Computed values

r2SCAN+rVV10//rev-vdW-DF2 predicts that the reaction CF4* → CF3* + F* on Ir(100) (remark: not checked against measurements) has a reaction energy (each species adsorbed separately) of -0.61 eV.

r2SCAN on r2SCAN+rVV10 geometries gives the reaction Y-O + HBr → Y-Br + H-O of one molecule with one Y-O bond in Y₂O₃ glass (one 2.2 Å bond, chosen for its low-lying saddle point, between the attacked Y (bonded to 6 O) and the leaving O (bonded to 4 Y, at 92°, 113° and 136° to the bond)) (remark: the same calculation in r2SCAN+rVV10 missed its lab check on reaction energies; a learned potential made the glass; other bonds change too; the search is unsure in glasses with a metal; the molecule falls apart with no barrier; includes a lasting rearrangement of the glass) a reaction energy (from the free gas and the empty glass, negative if favourable) of -0.92 eV.

RPBE//rev-vdW-DF2 predicts that the reaction Ru(CO)5* → Ru(CO)4* + CO* on Ru(0001) (remark: this method puts whole depositions too far uphill; a ligand is bound by another atom than usual) has a reaction energy (each species adsorbed separately) of -0.45 eV.

r2SCAN+rVV10 gives the reaction GeH4(g) + H* → GeH3* + H2(g) (exchange with a surface group; the molecule's H atom bonds to the surface group's H atom, and the rest of the molecule stays on the surface) at a surface N adatom on H-covered AlN(0001)-2×2 with N adatoms (1.00 nm² cell) (remark: not checked against measurements; the product isn't quite the equation's) a reaction energy (from the separated reactants to the adsorbed products, before desorption) of 2.26 eV.

ωB97M-V//r2SCAN+rVV10 predicts that the ligand transfer F* + BI3 → I* + BFI2, which hands I to a top Al atom (originally bonded to 3 O and 3 F) on α-Al₂O₃(0001) slab with a fluorinated surface holding 15.3 F per nm² (in-plane supercell area: 1.37 nm2) (remark: not checked against measurements; a surface atom is also pulled from its site) has a reaction energy (from the separated reactants to the adsorbed products, before desorption) of 1.49 eV.

r2SCAN+rVV10//rev-vdW-DF2 predicts that the reaction RuH2(PF3)2* → RuH2(PF3)* + PF3* on Al/Ru-terminated RuAl(110) (remark: this method puts whole depositions too far uphill; a bond is so stretched that an adsorbate may be little more than its pieces; a ligand is bound by another atom than usual; the slab's lower magnetic state isn't used) has a reaction energy (each species adsorbed separately) of -0.54 eV.

r2SCAN+rVV10 predicts that the reaction Cl* + H* → HCl(g) (recombinative desorption) at two bonded surface atoms (Ga-Cl and P-H) on otherwise bare GaP(110) surface (computational cell spanning 1.25 nm^2) (remark: not checked against measurements) has a reaction energy (to the separated products) of 1.59 eV, a reaction energy (to the adsorbed products, before desorption) of 1.22 eV and a desorption energy of the gaseous product of 0.37 eV.

ωB97M-V//r2SCAN+rVV10 with a CCSD(T) cluster correction predicts that the reaction O-GaEt2* + OH → O-GaEt(OH)* + Et (ligand's substitution by a radical; following O-H* + GaEt3 → O-GaEt2* + C2H6; the grafted Ga is bonded to one O and one OH of the surface) on α-cristobalite SiO₂(101) with 4.9 single Si-OH groups per nm² (1.63 nm² simulation cell) (remark: not checked against measurements) has a reaction energy (from the separated reactants to the separated products) of -1.60 eV, a reaction energy (from the separated reactants to the adsorbed products, before desorption) of -1.88 eV and a desorption energy of the gaseous product of 0.27 eV.